HSE06 run on amorphous indium-gallium-zinc oxide with a cation ratio of In:Ga:Zn = 10:1:1 (remark: a learned potential made the glass) finished: share of the highest filled state on In = 5 %, share of the highest filled state on Ga = 0 %, share of the highest filled state on Zn = 7 %, share of the highest filled state on O = 88 %
HSE06 run on amorphous In-Ga-Zn oxide (In:Ga:Zn = 3:1:2) (remark: a learned potential made the glass) finished: share of the highest filled state on In = 2 %, share of the highest filled state on Ga = 1 %, share of the highest filled state on Zn = 12 %, share of the highest filled state on O = 85 %